formula & space group & system & theory & remark & result \\
\hline
orthorhombic Nd-Zn compound NdZn2(011) surface & Imma, No. 74 & NdZn-terminated, with Zn beneath & r2SCAN & - & outward relaxation of surface Zn atoms relative to the slab center -0.22 Å; outward relaxation of surface Nd atoms relative to the slab center 0.00 Å \\
wurtzite GaN & P63mc & Fe on Ga's site next to interstitial Ga & r2SCAN & Fe_Ga–Ga_i(+2) has rearranged away from the named sites & binding energy E_b (positive = bound) for (Fe_Ga-Ga_i) (q = +2) from Fe_Ga (q = 0) + Ga_i (q = +2) 3.00 eV \\